Q: What does PBEsol+U give for CuFe5O8 (space group F-43m)?
A: The max. thickness-shear k² is 0.2 %, the maximum e_31,f of a clamped film is 0.16 C m⁻² and the largest energy harvesting figure of merit e_31,f²/ε is 0.16 GPa.